[DFT-r2SCAN] TaV2Pt in P42/mmc: nearest-neighbour V–V distance = 2.43 Å, nearest-neighbour Ta–Ta distance = 2.53 Å, closest V–Pt contact distance = 2.74 Å
[r2SCAN+rVV10] triclinic C12H12Cl4N2O2Pu in P-1, triclinic: enthalpy of formation = -0.5 eV per atom
[DFT-r2SCAN] tetragonal ScHf2Si2 in P4/mbm, tetragonal: net spin moment μS from a spin-orbit calculation = 0.44 μB per formula unit
[DFT-r2SCAN] hexagonal CrMn2 in P63/mmc, hexagonal: bulk resistivity times mean free path along the axis where the product is largest = 55.1 ×10⁻¹⁶ Ω m²
[r2SCAN+rVV10] monoclinic CrTiTe4 in P2/m, monoclinic: enthalpy of formation = -0.6 eV per atom
[r2SCAN+rVV10] CoPdSb6 in C2/m: saturation magnetisation μ_0M_s = 0.020 T, spin polarisation P(EF) = -4 %
[DFT-r2SCAN] SrSnF4 in P4/mmm: EFG Vzz (F) = 1.70 ×10²¹ V/m², F-site field-gradient asymmetry parameter = 0.88
[r2SCAN + spin-orbit coupling] trigonal MnGe2I6 in P-31m, trigonal: manganese orbital moment m_orb for S ∥ c = 0.020 μB, Mn orbital moment for magnetization along [1 −1 0] = 0.020 μB
[r2SCAN+rVV10] rhombohedral KYGa2I6 in R3, rhombohedral: ΔE_hull = 100 meV/atom, cohesive energy per atom = 3.07 eV per atom, density = 4.13 g/cm3, E_form (SOC) = -1.053 eV per atom
[DFT-r2SCAN] monoclinic Fr4AmO5 in C2, monoclinic: theoretical band gap = 0.7 eV
[DFT-r2SCAN] orthorhombic Ca2Ir3Ga5 in Ibam, orthorhombic: modulus of rigidity = 47.5 GPa, E-modulus = 126 GPa, Poisson's ratio ν = 0.32, density = 9.26 g/cm3, bulk modulus under hydrostatic loading = 117 GPa, universal anisotropy = 0.15
[r2SCAN+rVV10] C4H8Cl4N3O2P3 in Cc: number of 2p electrons per oxygen atom in filled states = 4.8, barycentre of the filled part of the O 2p band referenced to the valence band edge Ev = -3.81 eV, number of 2p electrons per nitrogen atom in filled states = 4.4, barycentre of the filled part of the N 2p band referenced to the valence band edge Ev = -2.62 eV, number of 3p electrons per chlorine atom in filled states = 5.2, barycentre of the filled part of the Cl 3p band referenced to the valence band edge Ev = -2.64 eV
[DFT-r2SCAN] ScFe2CoC in P4/mmm: net spin moment = 0.3 Bohr magnetons per atom
[DFT-r2SCAN] rhombohedral ZrNb(PO4)3 in R3c, rhombohedral: Nb quadrupolar coupling magnitude = 2.54 MHz, highest nuclear quadrupole resonance frequency of niobium = 0.424 MHz, EFG Vzz (P) = -2.23 ×10²¹ V/m², P-site field-gradient asymmetry parameter = 0.46
[r2SCAN+rVV10] orthorhombic CsSm2CuSe4 in Cmcm, orthorhombic: EFG Vzz (Cs) = -4.08 ×10²¹ V/m², Cs-site field-gradient asymmetry parameter = 0.44, Cs quadrupolar coupling magnitude = 0.339 MHz, highest nuclear quadrupole resonance frequency of cesium = 0.071 MHz, EFG Vzz (Cu) = -2.66 ×10²¹ V/m², Cu-site field-gradient asymmetry parameter = 0.67
[DFT-r2SCAN] monoclinic ScZr5N4 in C2/m, monoclinic: interband part of Im ε(ω) at a photon energy of 3 eV = 10, interband part of Im ε(ω) at a photon energy of 5 eV = 5.6
[DFT-r2SCAN] Li3Pu2HfSe6 in C2/m: density of states at the Fermi level = 0.55 per eV per atom
[DFT-r2SCAN] cubic Ti6PtSb in Pm-3, cubic: Fermi-level DOS including spin-orbit effects = 0.74 per eV per atom
[DFT-r2SCAN] orthorhombic AgPdSnS4 in Imma, orthorhombic: mean atomic volume = 21 Å^3/atom
[DFT-r2SCAN] Pt2AgB in R-3m: Fermi-level DOS including spin-orbit effects = 0.26 per eV per atom
[r2SCAN shifted to the HSE06 gap] cubic InMo4Se8 in F-43m, cubic: static refractive index n(0) = 3.46, electronic contribution to the dielectric constant = 12.0, real part of the complex refractive index at 589 nm = 4.05, direct optical absorption onset E_onset at 1 μm⁻¹ = 0.98 eV, theoretical absorption onset relative to the band gap = 0.02 eV, direct optical absorption onset E_onset at 10 μm⁻¹ = 2.11 eV
[r2SCAN+rVV10] SnGeO3 in P21/c (remark: elastically unstable): 11 component of the elastic stiffness tensor in Voigt notation = 21.6 GPa, 12 component of the elastic stiffness tensor in Voigt notation = 7.6 GPa, 13 component of the elastic stiffness tensor in Voigt notation = 19.3 GPa, 22 component of the elastic stiffness tensor in Voigt notation = 16.7 GPa, 23 component of the elastic stiffness tensor in Voigt notation = 1.1 GPa, 33 component of the elastic stiffness tensor in Voigt notation = 144 GPa
[r2SCAN+rVV10] tetragonal Rb3Re2OBr10 in I4/mmm, tetragonal: ΔE_hull = 58 meV/atom, cohesive energy per atom = 3.41 eV per atom, density = 4.78 g/cm3, E_form (SOC) = -1.143 eV per atom
[DFT-r2SCAN] tetragonal SrZn2AlGe in I4mm, tetragonal: average interband contribution to Im(ε) in the 800–2500 nm range = 20